Simulation summary

* Ag$_2$MgGeTe$_4$ (I$\bar{4}$, No. 82), temperature: 900, bands: hse06, carriers: electrons, doping: 19: phonons at Γ and the response to a field (r2SCAN+rVV10) zero-frequency dielectric constant ε(0) given to AMSET 11.7, polar phonon effective energy ħω_eff 21 meV